First-principles data

ferroelectric orthorhombic hafnium oxide, carbon dopant on an oxygen site (C(O)), on the O site with 3 Hf neighbours at a mean 2.10 Å, net spin 0 μB at charge 0 and 1 μB at charge -1, in a metastable form at charge -1
functional: DFT (r2SCAN)
remark: a lower electronic state was found; such values missed their lab check
relaxation energy (charge 0, from the geometry of charge -1): 1.11 eV